B2GP-PLYP-D3(BJ)//ωB97X-D3(BJ) gives gaseous IrCp(CO) (name: carbonyl(cyclopentadienyl)iridium) (remark: not checked against measurements) a vertical detachment energy of the anion of 1.99 eV. rev-vdW-DF2//r2SCAN+rVV10 gives the etch step *WO2 + *O → WO3(g) (the W is an adatom, and takes O from the terrace) on W(110) with 8.0 O per nm² on its terrace (1.13 nm² cell) (remark: not checked against measurements) a reaction energy to the separated products of 5.31 eV, a ΔEr for forming the adsorbed products, before they desorb of 0.15 eV, a desorption energy of the product molecule of 5.16 eV, a ΔE_reaction (product adsorbed, most stable form found) of 0.00 eV and a desorption energy of the gas-phase product from its most stable adsorbed configuration found of 5.30 eV. r2SCAN+rVV10 predicts that HfO2 + 6.25 at.% Si (cation basis), orthorhombic Pbca, antipolar (clamped to the polar phase's (001) plane at -3% biaxial strain, in its own lowest orientation, one quasi-random Hf30Si2O64 cell) (remark: not checked against measurements) has a shortest axis of the pseudocubic unit cell of 4.838 Å, an intermediate edge length of the pseudocubic cell of 5.112 Å and a longest edge of the pseudocubic cell of 5.213 Å. r2SCAN meta-GGA predicts that an O atom (bonded to 2 In and 1 Zn; 3.02 Å from the defect) at an O vacancy (charge +2; the missing O was bonded to 4 In; nearest metals In at 2.3 Å, In at 2.3 Å, In at 2.3 Å, In at 2.5 Å and In at 3.3 Å) in amorphous ternary oxide containing indium and zinc in a mole ratio of 1 to 1 (remark: not checked against measurements; a learned potential made the glass; the structure isn't a minimum in HSE06; includes a lasting rearrangement of the glass; without the cell's charged background, about 0.2 eV higher per unit of positive charge; with the core hole its sign may differ) has an O 1s binding energy shift without final-state effects, relative to the O average in the defect-free film of -0.35 eV and an O 1s BE shift (initial state only, same atom, defective minus pristine) of 0.01 eV.